Computed values

HLE17 gives BiSrPbSbO6 (space group F-43m) an electron effective mass m* of 0.34 m₀.
mBEEF predicts that C8H4Cr2Se8P2 (space group Cmce) (remark: doubtful: it includes the strain energy of another functional's geometry) has a ΔE_f of 0.68 eV per atom.
PBEsol predicts that Al2Se3 (space group Pna21) (-0.8% uniaxial strain along [100]) has a m_h* (harmonic average over directions) of 0.320 m₀, an energy relative to the unstrained structure of 0.447 meV per atom and a uniaxial stress (tension positive) of -0.777 GPa.
LDA gives LiBaSi (space group P6_3/mmc) an electronic DOS in a window of about ±0.2 eV centered on the Fermi energy of 1.513 states/eV per atom.
PET-OMat-S (machine-learned potential) gives ZrCoGa2 (space group Cmcm) a ΔE_f of -0.52 eV per atom.
SevenNet-0 (machine-learned potential) gives NiFe3Si4 (space group R3) a ΔE_f of -0.56 eV per atom.
PET-MAD-S 1.6+D3(BJ) (machine-learned potential) predicts that In3GaSe4 (space group R3m) has a lowest q = 0 optical phonon frequency ν_opt (minus sign if imaginary) of 18.78 cm^-1.
HSEsol predicts that AlAgBaF6 (space group P312) (at a pressure of 6 GPa) has a strong optical absorption onset E_onset at 10 μm⁻¹ of 8.416 eV, a reflectance R at λ = 589 nm of 3.623 %, an index of refraction n for 589 nm light of 1.470, an optical extinction coefficient at a wavelength of 589 nm of 0.000, an index of refraction n for 193 nm light of 1.578 and an optical extinction coefficient at a wavelength of 193 nm of 0.016.
MACE-MPA-0+D3(BJ) (machine-learned potential) predicts that ZnAu2SiSe4 (space group Pmn2_1) has a cell volume per atom of 23.1 Å3/atom.
MACE-MPA-0 (machine-learned potential) gives AgCS3 (space group R-3c) (remark: doubtful: it relaxed to a cell whose proportions differ from the given one's by over 8%) a C44 of 6.65 GPa, a ν_VRH of 0.416, an isotropic aggregate V_P of 3.848 km s⁻¹, a v_t (polycrystal) of 1.462 km s⁻¹ and a Debye characteristic temperature from elastic data of 183.9 K.
HSE06 gives V5Nb (space group Cmmm) (biaxially strained by -1.5% in the (001) plane) a calculated E_g of 0.00 eV.
r²SCANh gives CdGeI4 (space group C2/m) (at a pressure of 6 GPa) a calculated smallest direct gap of 2.579 eV.